Task: estimate the GGA-PBE result for MnCuCs2Cl6 (#139).
Answer: magnetization M 0.40 μ_B/atom

Q: What does GGA-PBE give for Au3Pb2I13 (#148)?
A: The magnetization M is 0.00 μ_B/atom.

Q: What does HSEsol give for Cu2MgSiTe4 (I-4)?
A: The magnetization M is 0.00 μ_B/atom.

Task: estimate the r²SCAN result for InPt2Np2 (#127).
Answer: magnetization M 0.00 μ_B/atom

Q: What does r²SCAN give for Ti2SrRaO6 (#36)?
A: The magnetization M is 0.00 μ_B/atom.

Q: What does r²SCAN give for Ga2S3 (R3m)?
A: The magnetization M is 0.00 μ_B/atom.

Q: What does r2SCAN+rVV10 give for Cd2SrSb2 (#164)?
A: The magnetization M is 0.00 μ_B/atom.

Q: What does r²SCAN give for CoB (Cmcm)?
A: The magnetization M is 0.00 μ_B/atom.

Task: estimate the r²SCAN result for NiB (#61).
Answer: magnetization M 0.00 μ_B/atom

Q: What does vdW-DF3-opt2 give for PdSeS (#2)?
A: The magnetization M is 0.00 μ_B/atom.

Q: What does GGA-PBE give for Li2SnF6 (Cmce)?
A: The magnetization M is 0.00 μ_B/atom.

Measurements on Fe2CoO4 (Fd-3m) find a saturation moment per atom of 0.529 μB (spinel).
Q: What does r2SCAN+U give for spinel Fe2CoO4?
A: The magnetization M is 1.00 μ_B/atom.

Q: What does r²SCAN give for Bi5Tl2O12 (#2)?
A: The magnetization M is 0.05 μ_B/atom.

Q: What does r2SCAN+U+rVV10 give for VCa4O5 (#166)?
A: The magnetization M is 0.00 μ_B/atom.

Task: estimate the r²SCAN result for Na2OsVO6 (P21/c).
Answer: magnetization M 0.00 μ_B/atom

Q: What does HSE06 give for Ca2NI (#194)?
A: The magnetization M is 0.00 μ_B/atom.

Q: What does r²SCAN give for Sr3Cs2Ge2Si6 (#166)?
A: The magnetization M is 0.00 μ_B/atom.

Task: estimate the GGA-PBE result for Rh3Th2Si5 (#72).
Answer: magnetization M 0.00 μ_B/atom

Task: estimate the r2SCAN+rVV10 result for Tc3VO8Cl4 (#6).
Answer: magnetization M 0.00 μ_B/atom

Task: estimate the r²SCAN result for Mo6Tl5Te8 (#6).
Answer: magnetization M 0.00 μ_B/atom

Task: estimate the r²SCAN result for TlBr3 (I4132).
Answer: magnetization M 0.00 μ_B/atom

Q: What does r²SCAN give for CuBr (#194)?
A: The magnetization M is 0.00 μ_B/atom.

Q: What does r2SCANh give for Mg2BaN2 (#164)?
A: The magnetization M is 0.00 μ_B/atom.

Q: What does r²SCAN give for CsCuCl3 (Pbcn)?
A: The magnetization M is 0.00 μ_B/atom.